Simulation summary

formula; symmetry; system; theory; remark; surface energy σ [J/m^2]
NaHoCl4; P-1; (111) surface; r2SCAN+rVV10; -; 0.26
(012) Ba4AsS2 surface; Cmcm; -; r2SCAN; -; 0.43
(0001) Ba3SrSn2O6 surface; P-3m1; -; r2SCAN; -; 0.51
(131) LaPt2Si surface; Cmcm; -; r2SCAN; -; 1.10
(310) cubic K2Sn2O3 surface; -; -; r2SCAN+rVV10; may be polar; 0.72
(100) NaP4N7 surface; C2/c; -; r2SCAN; -; 1.39
(001) Hg2Cd2ZnTe5 surface; I-4m2; -; r2SCAN+rVV10; may be polar; 1.06
(10-13) TiTa2Fe8Al surface; P3m1; -; r2SCAN; -; 2.59
HfSnO4; Cmmm; (010) surface; r2SCAN; -; 1.40
(201) C22F14 surface; C2/m; -; r2SCAN+rVV10; -; 0.16
Zr5NbC6; C2/m; (10-1) surface; r2SCAN; -; 1.62
(11-21) Rb2Te2 surface; P-62m; -; r2SCAN+rVV10; -; 0.29